First-principles data

| Crystal | Symmetry | Theory | Result |
|---|---|---|---|
| monoclinic Cd4GeSe6 | Cc | r2SCAN with spin–orbit coupling | valence spin splitting 0.00 meV; valence spin splitting coefficient α 0.12 eV Å; conduction spin splitting 0.00 meV |
| triclinic C14H13N5O5 | P-1 | r2SCAN with spin–orbit coupling | valence spin splitting 0.00 meV; valence spin splitting coefficient α 0.00 eV Å; conduction spin splitting 0.00 meV; conduction spin splitting coefficient α 0.00 eV Å |
| orthorhombic InF3 | Cmcm | r2SCAN with spin–orbit coupling | valence spin splitting 0.00 meV; valence spin splitting coefficient α 0.00 eV Å; conduction spin splitting 0.00 meV; conduction spin splitting coefficient α 0.00 eV Å |
| orthorhombic Na2SrMgBi2 | Pmc21 | r2SCAN with spin–orbit coupling | valence spin splitting 23 meV; conduction spin splitting 52 meV; conduction spin splitting coefficient α 2.9 eV Å |
| tetragonal ordered Cs1.5K0.5Se | P-4m2 | r2SCAN with spin–orbit coupling | valence spin splitting 0.00 meV; conduction spin splitting 0.00 meV |
| rhombohedral CaIn2HfO6 | R3 | r2SCAN with spin–orbit coupling | valence spin splitting 16 meV; conduction spin splitting 0.00 meV; conduction spin splitting coefficient α 0.05 eV Å |
| triclinic C20H14ClNO4 | P-1 | r2SCAN with spin–orbit coupling | valence spin splitting 0.00 meV; valence spin splitting coefficient α 0.00 eV Å; conduction spin splitting 0.00 meV; conduction spin splitting coefficient α 0.00 eV Å |
| triclinic NaTlP2O7 | P-1 | r2SCAN with spin–orbit coupling | valence spin splitting 0.00 meV; valence spin splitting coefficient α 0.00 eV Å; conduction spin splitting 0.00 meV; conduction spin splitting coefficient α 0.00 eV Å |
| K2PtU3O12 | R-3m | r2SCAN with spin–orbit coupling | valence spin splitting 0.00 meV; valence spin splitting coefficient α 0.00 eV Å; conduction spin splitting 0.00 meV; conduction spin splitting coefficient α 0.00 eV Å |
| triclinic C21H17N | P-1 | r2SCAN with spin–orbit coupling | valence spin splitting 0.00 meV; valence spin splitting coefficient α 0.00 eV Å; conduction spin splitting 0.00 meV; conduction spin splitting coefficient α 0.00 eV Å |
| monoclinic PbGeS3 | P21/c | r2SCAN with spin–orbit coupling | valence spin splitting 0.00 meV; valence spin splitting coefficient α 0.00 eV Å; conduction spin splitting 0.00 meV; conduction spin splitting coefficient α 0.00 eV Å |
| C4H5CdClN2O3 | P21/c | r2SCAN with spin–orbit coupling | valence spin splitting 0.00 meV; valence spin splitting coefficient α 0.00 eV Å; conduction spin splitting 0.00 meV; conduction spin splitting coefficient α 0.00 eV Å |
| rhombohedral ordered Rb0.5K0.5BBr4 | R-3 | r2SCAN with spin–orbit coupling | valence spin splitting 0.00 meV; valence spin splitting coefficient α 0.00 eV Å; conduction spin splitting 0.00 meV; conduction spin splitting coefficient α 0.00 eV Å |
| triclinic C9H10BrIO | P-1 | r2SCAN with spin–orbit coupling | valence spin splitting 0.00 meV; valence spin splitting coefficient α 0.00 eV Å; conduction spin splitting 0.00 meV; conduction spin splitting coefficient α 0.00 eV Å |
| CaSnN2 | R-3m | r2SCAN with spin–orbit coupling | valence spin splitting 0.00 meV; valence spin splitting coefficient α 0.00 eV Å; conduction spin splitting 0.00 meV; conduction spin splitting coefficient α 0.00 eV Å |
| orthorhombic BaIn2Te4 | Cccm | r2SCAN with spin–orbit coupling | valence spin splitting 0.00 meV; valence spin splitting coefficient α 0.00 eV Å; conduction spin splitting 0.00 meV; conduction spin splitting coefficient α 0.00 eV Å |
| rhombohedral PbSnCl6 | R-3 | r2SCAN with spin–orbit coupling | valence spin splitting 0.00 meV; valence spin splitting coefficient α 0.00 eV Å; conduction spin splitting 0.00 meV; conduction spin splitting coefficient α 0.00 eV Å |
| cubic Ca6PdO8 | Fm-3m | r2SCAN with spin–orbit coupling | valence spin splitting 0.00 meV; valence spin splitting coefficient α 0.00 eV Å; conduction spin splitting 0.00 meV; conduction spin splitting coefficient α 0.00 eV Å |
| cubic ordered Rb0.25Li0.75TaO3 | Im-3 | r2SCAN with spin–orbit coupling | valence spin splitting 0.00 meV; valence spin splitting coefficient α 0.00 eV Å; conduction spin splitting 0.00 meV; conduction spin splitting coefficient α 0.00 eV Å |
| tetragonal SrCu2O4 | I41/a | r2SCAN with spin–orbit coupling | valence spin splitting 0.00 meV; valence spin splitting coefficient α 0.00 eV Å; conduction spin splitting 0.00 meV; conduction spin splitting coefficient α 0.00 eV Å |
| monoclinic Bi2Te2O7 | C2/m | r2SCAN with spin–orbit coupling | valence spin splitting 0.00 meV; valence spin splitting coefficient α 0.00 eV Å; conduction spin splitting 0.00 meV; conduction spin splitting coefficient α 0.00 eV Å |
| Ba2BiV3O11 | P21/c | r2SCAN with spin–orbit coupling | valence spin splitting 0.00 meV; valence spin splitting coefficient α 0.00 eV Å; conduction spin splitting 0.00 meV; conduction spin splitting coefficient α 0.00 eV Å |
| monoclinic LiPaS3 | C2/m | r2SCAN with spin–orbit coupling | valence spin splitting 0.00 meV; valence spin splitting coefficient α 0.00 eV Å; conduction spin splitting 0.00 meV; conduction spin splitting coefficient α 0.00 eV Å |
| C13H19N5O3 | P-1 | r2SCAN with spin–orbit coupling | valence spin splitting 0.00 meV; valence spin splitting coefficient α 0.00 eV Å; conduction spin splitting 0.00 meV; conduction spin splitting coefficient α 0.00 eV Å |
| rhombohedral Ag3Sc3HfTe8 | R-3m | r2SCAN with spin–orbit coupling | valence spin splitting 0.00 meV; valence spin splitting coefficient α 0.00 eV Å; conduction spin splitting 0.00 meV; conduction spin splitting coefficient α 0.00 eV Å |
| monoclinic BaSrGeS4 | P21/m | r2SCAN with spin–orbit coupling | valence spin splitting 0.00 meV; valence spin splitting coefficient α 0.00 eV Å; conduction spin splitting 0.00 meV; conduction spin splitting coefficient α 0.00 eV Å |
| C8H8BiCl3N4 | P-1 | r2SCAN with spin–orbit coupling | valence spin splitting 0.00 meV; valence spin splitting coefficient α 0.00 eV Å; conduction spin splitting 0.00 meV; conduction spin splitting coefficient α 0.00 eV Å |
| orthorhombic ThV2O6(SeO3) | Pbcm | r2SCAN with spin–orbit coupling | valence spin splitting 0.00 meV; valence spin splitting coefficient α 0.00 eV Å; conduction spin splitting 0.00 meV; conduction spin splitting coefficient α 0.00 eV Å |
| monoclinic Li2CaGeBr6 | C2/c | r2SCAN with spin–orbit coupling | valence spin splitting 0.00 meV; valence spin splitting coefficient α 0.00 eV Å; conduction spin splitting 0.00 meV; conduction spin splitting coefficient α 0.00 eV Å |
| arsenopyrite FeAsS | - | r2SCAN with spin–orbit coupling | valence spin splitting 0.00 meV; valence spin splitting coefficient α 0.00 eV Å; conduction spin splitting 0.00 meV; conduction spin splitting coefficient α 0.00 eV Å |
| phosphammite ((NH4)2HPO4) | - | r2SCAN with spin–orbit coupling | valence spin splitting 0.00 meV; valence spin splitting coefficient α 0.00 eV Å; conduction spin splitting 0.00 meV; conduction spin splitting coefficient α 0.00 eV Å |
| monoclinic Ga2SeS2 | Cc | r2SCAN with spin–orbit coupling | valence spin splitting 12 meV; conduction spin splitting 0.00 meV; conduction spin splitting coefficient α 0.18 eV Å |